Computed values

Calculations on cubic carbon (Fd-3m) with r2SCAN yield a highest phonon at Γ with LO-TO splitting of 1324 cm⁻¹. Experiment gives it a zone-centre LO phonon of 1331 cm⁻¹ (diamond, Raman). With LDA, we obtain for ZnAl2O4 spinel (Fd-3m) an energy of formation of -2.99 eV/atom. As measured, ZnAl2O4 (Fd-3m) has a formation enthalpy of -2071.1 kJ/mol (cubic, 298 K). Calculations on calcium magnesium orthosilicate olivine with vdW-DF2 yield an elastic constant C33 of 211 GPa, an elastic constant C44 of 56.0 GPa and an elastic constant C66 of 49.1 GPa. With PBE, we obtain for cubic gadolinium hexaboride (Pm-3m) (remark: in its own antiferromagnetic order) a net moment of 0.00 μB/atom.